crystal & symmetry & system & theory & remark & formation energy [eV] \\
\hline
NaBa2Ta3O9 & #164 & neutral tantalum self-interstitial (Ta(i)), 30-atom cell, μ_i = μ_i(pure element) & rev-vdW-DF2 & doubtful: it includes the strain energy of another functional's geometry & 6.56 \\
Sb6STe8 & #8 & neutral tellurium-site vacancy (VTe) (site 5 of 5), 30-atom cell, μ_i = μ_i(pure element) & BEEF-vdW & doubtful: it includes the strain energy of another functional's geometry & 1.20 \\
Hf2Ta3NbC6 & P-1 & neutral Ta-on-Hf antisite, 24-atom cell, from the pure elements & PET-MAD-S 1.6 (machine-learned potential) & - & 0.91 \\
Ru3Ir2Cu2Al3 & #2 & neutral ruthenium-site vacancy (VRu) (8-fold site), 30-atom cell, μ_i = μ_i(pure element) & HSE06 & doubtful: it includes the strain energy of another functional's geometry & 0.97 \\
PtAu4Ag & #36 & neutral silver antisite on the gold site (AgAu) (next to 3 Ag, 7 Au and 2 Pt), 36-atom cell, μ_i = μ_i(pure element) & HSE06 & doubtful: it includes the strain energy of another functional's geometry & -0.08 \\
TaNb5As2P4 & #1 & neutral tantalum-site vacancy (VTa), 48-atom cell, μ_i = μ_i(pure element) & optB88-vdW & doubtful: it includes the strain energy of another functional's geometry & 4.09 \\
ordered Hf0.25Zr0.75Zn2 & #156 & neutral zirconium antisite on the zinc site (ZrZn) (site 1 of 4), 36-atom cell, μ_i = μ_i(pure element) & PET-MAD-S 1.6 (machine-learned potential) & - & 1.27 \\
Na2SrPbCl6 & #146 & neutral sodium-site vacancy (VNa) (site 1 of 2), 40-atom cell, μ_i = μ_i(pure element) & HSE06 & doubtful: it includes the strain energy of another functional's geometry & 5.10 \\
In4GaP5 & I-4 & neutral P-on-In antisite, 30-atom cell, from the pure elements & PBEsol & - & 2.25 \\
MgScNi4 & #216 & neutral scandium antisite on the nickel site (ScNi), 24-atom cell, μ_i = μ_i(pure element) & HSE06 & doubtful: it includes the strain energy of another functional's geometry & 0.61 \\
PdCuGaO4 & Imma & neutral Ga vacancy, 28-atom cell, from the pure elements & LDA & doubtful: it includes the strain energy of another functional's geometry & 6.41 \\
Au2AgTe4 & C2/c & neutral Au-on-Ag antisite, 28-atom cell, from the pure elements & PET-OMAD-S (machine-learned potential) & - & -0.18 \\
In5GaP4As2 & #156 & neutral arsenic antisite on the phosphorus site (AsP) (site 1 of 4), 36-atom cell, μ_i = μ_i(pure element) & MS0 & doubtful: it includes the strain energy of another functional's geometry & 0.02 \\
Al3BP2As2 & #25 & neutral boron-site vacancy (VB), 72-atom cell, μ_i = μ_i(pure element) & MACE-MPA-0+D3(BJ) (machine-learned potential) & - & 0.76 \\
Ti3Ta2NbRu6 & #107 & neutral ruthenium-site vacancy (VRu) (site 1 of 3), 24-atom cell, μ_i = μ_i(pure element) & r2SCAN+SOC & doubtful: it includes the strain energy of another functional's geometry & 1.82 \\
NbMo2Pt & #131 & neutral molybdenum antisite on the platinum site (MoPt), 32-atom cell, μ_i = μ_i(pure element) & r2SCAN+SOC & - & 0.81 \\
LaCoIn5 & #123 & neutral lanthanum antisite on the indium site (LaIn) (12-fold site), 28-atom cell, μ_i = μ_i(pure element) & LDA & doubtful: it includes the strain energy of another functional's geometry & 0.88 \\
ZrZn3 & #221 & neutral zinc-site vacancy (VZn), supercell of 32 atoms, under zirconium-rich conditions & LDA & doubtful: it includes the strain energy of another functional's geometry & 1.43 \\
Ta3Nb2VC6 & #12 & neutral carbon-site vacancy (v(C)) (site 2 of 2), 36-atom cell, μ_i = μ_i(pure element) & r2SCAN+SOC & - & 0.46 \\
Sc8As3Te3Se & R-3m & neutral H interstitial, 30-atom cell, from the pure elements & r²SCAN & - & -0.61 \\
Y3Au2Ag & #123 & neutral silver-site vacancy (VAg), 24-atom cell, μ_i = μ_i(pure element) & SevenNet-0 (machine-learned potential) & - & 0.82 \\
ordered In0.2Ga0.8P0.5Sb0.5 & #8 & neutral gallium-site vacancy (VGa) (site 8 of 8), 40-atom cell, μ_i = μ_i(pure element) & HSE06 & - & 1.85 \\
ordered BaIn0.5Ga1.5Ge2 & #115 & neutral indium antisite on the germanium site (InGe) (site 3 of 3), 30-atom cell, μ_i = μ_i(pure element) & r²SCAN & - & -0.22 \\
Mo3VS6Se2 & #187 & neutral hydrogen in an interstitial position (H(i)), 36-atom cell, μ_i = μ_i(pure element) & r2SCAN+rVV10 & - & -0.04 \\
Ta2NbW3C6 & #8 & neutral tantalum-site vacancy (VTa) (site 2 of 2), 24-atom cell, μ_i = μ_i(pure element) & PET-OMAD-S (machine-learned potential) & - & 6.59 \\
In3Ga3AsSb5 & #8 & neutral arsenic antisite on the gallium site (AsGa) (next to 1 As and 3 Sb), 36-atom cell, μ_i = μ_i(pure element) & PBEsol & - & 1.37 \\
Sc4MoAl3 & #139 & neutral scandium antisite on the aluminum site (ScAl) (8-fold site), 32-atom cell, μ_i = μ_i(pure element) & HSE06 & doubtful: it includes the strain energy of another functional's geometry & 1.91 \\
SbTeCl & #156 & neutral tellurium antisite on the chlorine site (TeCl), 27-atom cell, μ_i = μ_i(pure element) & rVV10 & doubtful & 1.85 \\
LiZnBO3 & #2 & neutral lithium self-interstitial (Li(i)), 48-atom cell, μ_i = μ_i(pure element) & r2SCAN-L & doubtful: it includes the strain energy of another functional's geometry & 0.85 \\
EuPt2Si2 & #69 & neutral europium antisite on the platinum site (EuPt), 30-atom cell, μ_i = μ_i(pure element) & PBEsol & - & 2.53 \\
YPtAuIn & #216 & neutral platinum antisite on the yttrium site (PtY), 32-atom cell, μ_i = μ_i(pure element) & PBEsol & - & 2.73 \\
Rh4CuZnGa2 & P4/mmm & neutral Zn-on-Rh antisite, 32-atom cell, from the pure elements & r²SCAN & - & 0.43 \\